{"compound": "hexagonal SrIn2As2", "space_group": "P63/mmc", "method": "r2SCAN+rVV10", "Λ_50 at 300 K (phonon BTE, r2SCAN) [nm]": 37.1, "four-phonon scattering rate of heat-carrying phonons normalized to their total rate at 300 K (Boltzmann equation, r2SCAN functional) [%]": 6.9}
{"compound": "tetragonal YTiPd", "space_group": "P4/nmm", "method": "DFT (r2SCAN)", "mean atomic volume [A^3/atom]": 22}